{"formula": "N_O defect near the Al2O3-on-Al0.25Ga0.75N(0001) interface", "case": "Al2O3/Al0.25Ga0.75N interface #1 (Ga-polar, (0001)), 2.8 Å on the amorphous Al2O3 side, bonded to 4 Al", "xc": "HISS", "remark": "one site in one model; shallow levels aren't counted; includes a wider rearrangement of the stack; a more oxidized form may be more stable; its depth differs with its charge", "energetically favoured charge state with E_F at the top of the Al0.25Ga0.75N valence band [e]": 3, "stable charge state for the Fermi level at the Al0.25Ga0.75N conduction band minimum [e]": -1}